Calculated properties

| crystal | space group | case | functional | remark | isotropic ¹³⁹La hyperfine coupling a [MHz] | axial ¹³⁹La hyperfine coupling b (A∥ = a + 2b) [MHz] |
|---|---|---|---|---|---|---|
| hexagonal La2O3 | P-3m1, no. 164 | substitutional zinc impurity at the lanthanum site, charge 0, spin 1/2, about Cs symmetry, nucleus: La with 7 O at 2.31 to 2.70 Å, 2.7 Å from the atom with the most spin | DFT-HSE06 | a lower, rearranged state exists; the isotropic part lacks core polarization | -6.28 | 24.9 |